DFT results

With HSE06, we obtain for substitutional F at the O site in low-density amorphous InGaZnO4 (ρ = 4.75 g/cm³) (O site with d(O–Zn) = 2.06 Å and d(O–In) = 2.07, 2.09 Å in the defect-free cell) (remark: a learned potential made the glass; not checked against measurements; one site in one model) a Fermi level, counted upwards from the conduction band minimum, at which the ion takes two electrons and parts into a neutral O vacancy and a distant ion (charge +1) of -0.34 eV.